Calculations on ZnEt2 adsorbed on amorphous SiO2 with 2.1 OSiMe3 and 2.1 OH per nm² (coverage 0.69 per nm², intact) with r2SCAN+rVV10 (remark: one small patch, and a learned potential made the glass; the surface is metastable, as it has a lower form) yield a shortest bond from adsorbate Zn to surface O of 2.44 Å and a largest change in Zn-C bond length on adsorption of 0.019 Å. With r2SCAN+rVV10, we obtain for (Mg, Hf)-codoped w-GaN with Mg on 8.33% and Hf on 8.33% of cation sites (zero external stress, single Ga40Mg4Hf4N48 SQS cell, concerted ferroelectric switching via layered hexagonal geometry) a volume per cation site (at the transition state) of 22.73 Å³, a c/a ratio (at the transition state) of 1.382 and a calculated band gap (at the transition state) of 1.77 eV. Calculations on the gas-phase reaction Al(CH3CH(CH3)O)(CH3)2 + B(OH)(OSiH3)2 → Al(OB(OSiH3)2)(CH3CH(CH3)O)(CH3) + CH4 (second reactant: a molecular model of boron's hydroxyl; surface modeled: silica) with transition-state theory with Eckart tunneling on ωB97M-V//ωB97X-D3(BJ) (remark: not checked against measurements; overstated, as the saddle lies below the reactants) yield a log10 of the reaction probability per collision (100 °C, high-pressure limit) of -6.6, a log10 of the reaction probability per collision (200 °C, high-pressure limit) of -6.9, a log10 of the reaction probability per collision (300 °C, high-pressure limit) of -7.0 and a log10 of the reaction probability per collision (400 °C, high-pressure limit) of -7.1. Calculations on an Ru atom occupying an W site in amorphous W4N (averaged over sites) with RPBE on r2SCAN geometries (remark: not checked against measurements; a learned potential made the glass; sites were chosen for an easy hop of the host's atom) yield a binding energy to a neighbouring W vacancy (positive if they attract) of -0.05 eV, a barrier to hop into a neighbouring W vacancy of 0.70 eV and an activation energy of the vacancy hop relative to W's own (barrier difference less binding) of 0.01 eV. With rev-vdW-DF2, we obtain for the reaction Mo(CH2CHCH2)Cp(CO)2* → Mo(cyclo[CCHCHCHCH])(CH2CHCH2)(CO)2* + H* on Mo(111) (remark: this method missed its lab check) an activation barrier from the adsorbed reactant of 0.60 eV and an energy of the transition state relative to the gas-phase reactant of -3.29 eV. With PBE0-D3(BJ), we obtain for gaseous [In(OH)3]2 a dipole moment of 0.03 D, a HOMO energy of -8.52 eV, a calculated HOMO-LUMO gap of 6.43 eV, a zero-point energy of 210.9 kJ/mol, a standard entropy at 298 K of 513 J/(mol K) and a harmonic wavenumber of the strongest infrared band of 3907 cm-1. Calculations on a free-standing 0.46 nm diameter [100] nanowire of cubic Ag in Fm-3m (4 atoms per unit cell, T = 300 K, transport along the wire axis) with r²SCAN (remark: not checked against measurements) yield a ballistic conductance (Fermi level shifted by -0.2 eV) of 2.97 G₀, a ballistic conductance (Fermi level shifted by -0.1 eV) of 3.00 G₀, a ballistic conductance (Fermi level shifted by +0.1 eV) of 3.00 G₀ and a ballistic conductance (Fermi level shifted by +0.2 eV) of 3.04 G₀. With r2SCAN+rVV10, we obtain for the band of the O-H stretch of OH bonded to Si (one mode per cell) at the reacting site after the step O-H* + HfCl4 → O-HfCl3* + HCl on Si(100)-(2×1) with 0.5 ML OH and 0.5 ML H (one of each on every dimer, OH all on one side of the row) (A_cell = 1.2 nm²) (remark: the product may have lower forms) a mean length of the stretching bonds of 0.963 Å and a Cartesian force constant between the bond's two atoms (along the bond) of 49.3 eV/Å². Calculations on a regular Si-O bond near the interface of SiO2 on the polar faces of 4H-SiC (0.1 Å into the amorphous SiO2 from interface 1, the Si face, (0001), of 4H-SiC against SiO2, total charge 0, reaction: Si-O + H2 → Si-H + H-O) with r2SCAN+rVV10 + transition-state theory with a kT/h prefactor (remark: one path at one site in one model; the reactants have a lower arrangement; not checked against measurements) yield a log10 of the zero-point-corrected forward rate per second (at 125 °C) of -2.3 and a log10 of the zero-point-corrected forward rate per second (at 400 °C) of 4.1. Calculations on an O atom (bonded to 4 In; 3.29 Å from the defect) at an O vacancy (charge 0; the missing O was bonded to 4 In; nearest metals In at 1.9 Å, In at 2.1 Å, In at 2.3 Å, In at 2.3 Å and In at 3.4 Å) in amorphous In-Ga-Zn oxide (In:Ga:Zn = 10:1:1) with r²SCAN (remark: such values missed their lab check; a learned potential made the glass) yield a quadrupole coupling C_Q of ¹⁷O of -1.59 MHz and a field-gradient asymmetry η of 0.86. With rev-vdW-DF2, we obtain for the reaction PtCl2(CO)2(g) + H2(g) → Pt(s) + 2 CO(g) + 2 HCl(g) (remark: this method missed its lab check, putting depositions too far uphill) an electronic reaction energy of 1.13 eV, a reaction free energy with each gas at 1 bar (200 °C) of -0.30 eV, a reaction free energy with each gas at 1 bar (300 °C) of -0.59 eV and a reaction free energy with each gas at 1 bar (400 °C) of -0.86 eV. Calculations on an In atom (bonded to 5 O; 2.57 Å from the defect) at an O vacancy holding two H (charge +2; as one H on metal and a hydroxyl; the missing O was bonded to 3 In; nearest metals In at 2.0 Å, In at 2.2 Å, In at 2.2 Å, Ga at 3.0 Å and Zn at 3.1 Å) in amorphous oxide with a metal composition of In:Ga:Zn = 4:2:3 with HSE06 on r2SCAN geometries (remark: such values missed their lab check, which had only other elements; a learned potential made the glass) yield a quadrupole coupling C_Q of ¹¹⁵In of -241 MHz. With r²SCAN, we obtain for an In atom (bonded to 6 O; 2.63 Å from the defect) at interstitial H (charge +1; as a hydroxyl; nearest metals Ga at 2.4 Å, In at 2.5 Å, Ga at 2.5 Å, In at 2.5 Å and In at 2.6 Å) in indium gallium oxide (amorphous, 3 In per 1 Ga) (remark: such values missed their lab check, which had only other elements; a learned potential made the glass; the structure isn't a minimum in HSE06) a quadrupole coupling C_Q of ¹¹⁵In of 270 MHz and a field-gradient asymmetry η of 0.18. With HSE, we obtain for the Al–vacancy complex (Al_{Si}–V_{N}) in sinoite (N2OSi2) (charge +1, spin 1/2, about C1 symmetry, nucleus: N with 3 Si at 1.69 to 1.75 Å, 3.23 Å from the atom with the most spin) (remark: this charge is never the stable one; not fully relaxed) an isotropic ¹⁴N hyperfine coupling a of 10.9 MHz, an axial ¹⁴N hyperfine coupling b (A∥ = a + 2b) of 4.76 MHz, a quadrupole coupling eQVzz/h of ¹⁴N of -1.80 MHz, a field-gradient asymmetry η of 0.31, a net spin on the atom (in its Voronoi cell) of 0.086 electrons and a net s spin on the atom (in its PAW sphere) of 0.005 electrons. Calculations on gas-phase silyl group transfer between SiH2I2 and SiH4 producing SiH3SiH2I and HI with ωB97M-V//ωB97X-D3(BJ) yield a Eckart tunneling factor at the highest transition state (100 °C) of 1.4, a Eckart tunneling factor at the highest transition state (200 °C) of 1.2, a Eckart tunneling factor at the highest transition state (300 °C) of 1.1 and a Eckart tunneling factor at the highest transition state (400 °C) of 1.1. Calculations on C on O's site next to Nb on Hf's site in monoclinic HfO2 in P21/c (charge +2, at a 3-fold site of O, C1 symmetry, atom: the defect's C, with 1 O, 1 Nb and 1 Hf as neighbours) with r²SCAN yield a single-atom (Einstein) wavenumber (stiffest axis, with all other atoms held) of 821 cm-1, a single-atom (Einstein) wavenumber (middle axis, with all other atoms held) of 640 cm-1 and a single-atom (Einstein) wavenumber (softest axis, with all other atoms held) of 392 cm-1.